* MoO2(NO3)2 [P21/c]: r2SCAN+rVV10 average electron effective mass 9.30 m₀
* Gd3RuO7 [Cmcm]: DFT-r2SCAN first-order pressure coefficient of the electronic gap -5.6 meV/GPa, theoretical ∂E_g/∂(ln V) 0.80 eV, theoretical rate of change of the minimum vertical gap with the natural logarithm of volume 0.78 eV, d(log moment)/d(log volume) 0.03, bulk modulus 143 GPa